Computed values

- quartz (silicon dioxide) (space group P3_221), O self-interstitial (O_i), charge -1, spin 1/2, about C1 symmetry, nucleus: O with 2 Si at 1.60 Å, 2.73 Å from the atom with the most spin: r2SCAN on HSE06 geometries (remark: in a test radical the isotropic part was over 25% off the all-electron value) isotropic ¹⁷O hyperfine constant A_iso -8.63 MHz, ¹⁷O anisotropic HFCC A_aniso (A∥ = A_iso + 2A_aniso) -2.14 MHz
- monoclinic HfO2 (space group P21/c), Si on Hf's site next to interstitial O, charge -1, spin 1/2, about C1 symmetry, nucleus: O with 3 Hf at 2.09 to 2.15 Å, 4.45 Å from the atom with the most spin: HSE (remark: this charge is never the stable one) isotropic ¹⁷O hyperfine constant A_iso -7.26 MHz, ¹⁷O anisotropic HFCC A_aniso (A∥ = A_iso + 2A_aniso) -2.60 MHz, ¹⁷O nuclear quadrupole coupling e²Qq/h 1.06 MHz, electric field gradient asymmetry parameter 0.74, site spin magnetisation (Voronoi-cell integration) 0.014 electrons, site-projected net spin of s character (PAW sphere) 0.001 electrons